Computed values

We ran HSE06 + spin-orbit coupling on the gallium antimonide–In0.75Al0.1875Ga0.0625As heterointerface on a (110) GaSb substrate and found that its barrier height for electrons going from GaSb to In0.75Al0.1875Ga0.0625As is -0.802 eV, its barrier height for holes going from GaSb to In0.75Al0.1875Ga0.0625As is 0.639 eV, its calculated band gap of GaSb is 0.593 eV and its calculated band gap of In0.75Al0.1875Ga0.0625As is 0.430 eV. We ran a dielectric-dependent hybrid + spin-orbit coupling on the β-Al0.75Ga1.25O3–β-Al0.75In0.5Ga0.75O3 heterointerface on a (−201) β-Ga2O3 substrate and found that its barrier height for electrons going from β-Al0.75Ga1.25O3 to β-Al0.75In0.5Ga0.75O3 is -0.359 eV, its calculated band gap of β-Al0.75Ga1.25O3 is 5.731 eV and its calculated band gap of β-Al0.75In0.5Ga0.75O3 is 4.969 eV.